Simulation summary

Task: estimate the r²SCAN result for ThZn4 [I4/mmm] (under -1.5% of biaxial strain in the (001) plane).
Answer: density of states N(E) averaged over approximately E$_{F}$ ± 0.4 eV 0.546 states/eV per atom

Q: What does LDA (VWN) give for A15 Nb$_{3}$Al?
A: The density of states N(E) averaged over approximately E$_{F}$ ± 0.4 eV is 1.270 states/eV per atom.

Q: What does PBEsol give for neutral tantalum on the vanadium site in TaVC [#156] (27-atom supercell)?
A: The density of states N(E) averaged over approximately E$_{F}$ ± 0.4 eV is 0.487 states/eV per atom.

Q: What does PBEsol give for Ti$_{4}$NbN$_{5}$ [#12]?
A: The density of states N(E) averaged over approximately E$_{F}$ ± 0.4 eV is 0.423 states/eV per atom.

Task: estimate the rVV10 result for rock-salt ZrN [#225].
Answer: density of states N(E) averaged over approximately E$_{F}$ ± 0.4 eV 0.339 states/eV per atom

Task: estimate the LDA result for the neutral palladium vacancy in Heusler LiPd$_{2}$Ge (32-atom supercell).
Answer: density of states N(E) averaged over approximately E$_{F}$ ± 0.4 eV 0.409 states/eV per atom

Q: What does r²SCAN give for a neutral Si-on-C antisite (site 2 of 2) in Si2CGe [P3m1] (32-atom cell) (remark: doubtful)?
A: The density of states N(E) averaged over approximately E$_{F}$ ± 0.4 eV is 0.116 states/eV per atom.

Task: estimate the PBE result for Ta substituting for Zr (next to 3 N) in Zr4Al2CN [P-3m1] (1 in 16).
Answer: density of states N(E) averaged over approximately E$_{F}$ ± 0.4 eV 0.384 states/eV per atom

Task: estimate the PBEsol result for ordered Zr$_{0.5}$Ti$_{1.5}$NbN$_{3}$ [#123].
Answer: density of states N(E) averaged over approximately E$_{F}$ ± 0.4 eV 0.427 states/eV per atom

Task: estimate the SCAN result for CuBiOTe [#129].
Answer: density of states N(E) averaged over approximately E$_{F}$ ± 0.4 eV 0.125 states/eV per atom

Task: estimate the PBE+D3(BJ) result for NbWS2Se2 [P-6m2] (remark: doubtful).
Answer: density of states N(E) averaged over approximately E$_{F}$ ± 0.4 eV 0.392 states/eV per atom

Q: What does PBE give for a zirconium-for-erbium substitution in ErYFe$_{4}$ [#216] (1 of 4 replaced)?
A: The density of states N(E) averaged over approximately E$_{F}$ ± 0.4 eV is 1.429 states/eV per atom, the spin polarisation near the Fermi level is -43.62 %, the total spin magnetic moment of the cell is 33.69 μB and the largest local magnetic moment (spin contribution) is 2.446 μB.

Q: What does PBE give for RhPt [#123]?
A: The density of states N(E) averaged over approximately E$_{F}$ ± 0.4 eV is 1.652 states/eV per atom.

Q: What does PBEsol give for cadmium at a substitutional site in bct In (1 of 27 replaced)?
A: The density of states N(E) averaged over approximately E$_{F}$ ± 0.4 eV is 0.434 states/eV per atom.

Q: What does PBE+D3(BJ) give for WVS3Se [P3m1]?
A: The density of states N(E) averaged over approximately E$_{F}$ ± 0.4 eV is 0.275 states/eV per atom, the spin polarisation near the Fermi level is -15.41 % and the largest local magnetic moment (spin contribution) is 0.651 μB.

Q: What does r2SCAN+D3(BJ)-ATM give for LuAu$_{3}$Al$_{7}$ [#167]?
A: The density of states N(E) averaged over approximately E$_{F}$ ± 0.4 eV is 0.175 states/eV per atom.

Q: What does vdW-DF-cx give for a nitrogen-for-carbon substitution in a sheet of Nb$_{2}$CS$_{2}$ (N doping level: 25%)?
A: The density of states N(E) averaged over approximately E$_{F}$ ± 0.4 eV is 0.261 states/eV per atom.

Q: What does PBEsol give for a selenium-for-arsenic substitution in ordered SnAs$_{0.75}$P$_{0.25}$ [#221] (1 of 12 replaced)?
A: The density of states N(E) averaged over approximately E$_{F}$ ± 0.4 eV is 0.352 states/eV per atom.

Task: estimate the PBE result for Sr substituting for Ba (13-fold site) in Ba5Si3 [P4/ncc] (1 in 20).
Answer: density of states N(E) averaged over approximately E$_{F}$ ± 0.4 eV 0.634 states/eV per atom

Task: estimate the r²SCAN result for the neutral silicon vacancy (site 4 of 5) in Si$_{5}$C [#187] (36-atom supercell).
Answer: density of states N(E) averaged over approximately E$_{F}$ ± 0.4 eV 0.176 states/eV per atom

Task: estimate the PBE+D3(BJ) result for Ge$_{3}$C$_{2}$ [#8].
Answer: density of states N(E) averaged over approximately E$_{F}$ ± 0.4 eV 0.203 states/eV per atom

Q: What does r²SCAN give for a zinc-for-silicon substitution (site 4 of 4) in ordered Hf$_{0.5}$Ti$_{0.5}$IrSi$_{2}$ [#6] (doped with 12.5% zinc, biaxially strained by +2% in the ordered crystal's own (001) plane)?
A: The density of states N(E) averaged over approximately E$_{F}$ ± 0.4 eV is 0.445 states/eV per atom.

Q: What does rev-vdW-DF2 give for Sn substituting for Ti (site 2 of 2) in HfTi3N2 [Amm2] (16.7% Sn)?
A: The density of states N(E) averaged over approximately E$_{F}$ ± 0.4 eV is 0.552 states/eV per atom.

Q: What does r²SCAN give for the neutral sodium vacancy (14-fold site) in NaPt$_{3}$B [#191] (30-atom supercell)?
A: The density of states N(E) averaged over approximately E$_{F}$ ± 0.4 eV is 0.282 states/eV per atom.

Q: What does r²SCAN give for S substituting for C (site 1 of 4) in Hf7ZrC8 [P4/mmm] (12.5% S)?
A: The density of states N(E) averaged over approximately E$_{F}$ ± 0.4 eV is 0.177 states/eV per atom.

Q: What does optB88-vdW give for LuRu$_{2}$Si$_{2}$ [#139]?
A: The density of states N(E) averaged over approximately E$_{F}$ ± 0.4 eV is 0.480 states/eV per atom.

Task: estimate the optB86b-vdW result for an indium-for-tin substitution (site 1 of 3) in NiAuSn$_{6}$Bi$_{2}$ [#5] (In doping level: 16.7%).
Answer: density of states N(E) averaged over approximately E$_{F}$ ± 0.4 eV 0.454 states/eV per atom

Task: estimate the PBEsol result for TaSiC$_{2}$ [#186].
Answer: density of states N(E) averaged over approximately E$_{F}$ ± 0.4 eV 0.282 states/eV per atom

Task: estimate the PBEsol result for neutral gold on the copper site (11-fold site) in Au$_{3}$Cu$_{3}$Sn$_{2}$ [#38] (32-atom supercell).
Answer: density of states N(E) averaged over approximately E$_{F}$ ± 0.4 eV 0.280 states/eV per atom

Q: What does PBE give for neutral carbon on the silicon site (next to 1 C) in Si$_{3}$C$_{2}$ [#166] (40-atom supercell)?
A: The density of states N(E) averaged over approximately E$_{F}$ ± 0.4 eV is 0.113 states/eV per atom.

Q: What does PBE give for ordered Hf$_{0.25}$Zr$_{0.75}$N [#221]?
A: The density of states N(E) averaged over approximately E$_{F}$ ± 0.4 eV is 0.329 states/eV per atom and the mixing energy relative to ZrN and HfN in the Fm$\bar{3}$m structure is 0.413 meV per atom.

Q: What does r²SCAN give for Cu substituting for Ni (site 4 of 5) in Fe8CoNi7 [P2/m] (7.14% Cu)?
A: The density of states N(E) averaged over approximately E$_{F}$ ± 0.4 eV is 0.620 states/eV per atom, the spin polarisation near the Fermi level is -56.45 %, the total spin magnetic moment of the cell is 56.5 μB and the largest local magnetic moment (spin contribution) is 2.897 μB.